Simulation summary

Formula, Space group, Theory, Formation energy [eV/atom], expt.
potassium hexachlorotungstate(V), C2/c, r2SCAN+U+rVV10, -1.32, KWCl6 (phase not stated): formation enthalpy = -996 kJ/mol (single crystal)
Y2MgN, P6_3/mmc, r2SCAN, -0.92, -
YScNiZn, F-43m, r2SCAN, -0.34, -
ScPdZn, I4mm, r2SCAN, -0.71, -
FrCaPS4, P2_1/m, r2SCAN+rVV10, -1.35, -
TaMoC, C2/m, r2SCAN, -0.41, -
MgCuGa2, Cmcm, r2SCAN, -0.19, -
FeW(PO4)2, P2_1/m, r2SCAN+U, -2.20, -
Pt2Ge, I4/mmm, r2SCAN, -0.43, -
HfTcPtAl, F-43m, r2SCAN, -0.88, -
dhcp gadolinium metal, -, r2SCAN, 0.03, -
Bi3WO7, C2, r2SCAN+U, -1.63, -